| crystal | symmetry | system | theory | remark | result |
|---|---|---|---|---|---|
| baddeleyite-type hafnia | - | (Liᵢ + Si_Hf) complex, most stable geometry for each charge state | r²SCAN | not checked against measurements | relaxation volume (charge +1, Fermi level at the valence band top) -4.3 Å³; relaxation volume (charge +1, Fermi level at the conduction band bottom) -3.5 Å³; slope of the formation energy with tensile biaxial strain in the (001) plane (charge +1, Fermi level at the valence band top) 241 meV/%; slope of the formation energy with tensile strain under uniaxial stress along [100] (charge +1, Fermi level at the valence band top) 87 meV/% |
| α-iron | - | Cd_Fe | RPBE | this method missed its lab check | relaxation volume 11.9 Å³; slope of the formation energy with tensile biaxial strain in the (110) plane -145 meV/%; slope of the formation energy with tensile strain under uniaxial stress along [100] -39 meV/% |
| zinc blende gallium phosphide | No. 216 | (Si_Ga + N_P) complex, most stable geometry for each charge state | r²SCAN | not checked against measurements | relaxation volume (charge -1, Fermi level at the valence band top) -18.9 Å³; relaxation volume (charge -1, Fermi level at the conduction band bottom) -15.8 Å³; slope of the formation energy with tensile biaxial strain in the (001) plane (charge -1, Fermi level at the valence band top, minimum over orientations) 87 meV/%; slope of the formation energy with tensile biaxial strain in the (001) plane (charge -1, Fermi level at the valence band top, maximum over orientations) 183 meV/%; slope of the formation energy with tensile strain under uniaxial stress along [110] (charge -1, Fermi level at the valence band top, minimum over orientations) -36 meV/%; slope of the formation energy with tensile strain under uniaxial stress along [110] (charge -1, Fermi level at the valence band top, maximum over orientations) 121 meV/% |
| low quartz (silica) | - | (Sn_Si + B_Si) complex, most stable geometry for each charge state | DD-r2SCAN | not checked against measurements | relaxation volume (charge 0) -0.9 Å³ |